Computed values

r²SCAN+D3(BJ) predicts that CsK2LiCl4 [Cmmm] (remark: doubtful: the cell and its end members may not have kept one structure) has an energy of mixing ΔE_mix (reference states: CsK₃Cl₄ and CsLi₃Cl₄, both in space group Cmmm) of -11.21 meV/atom.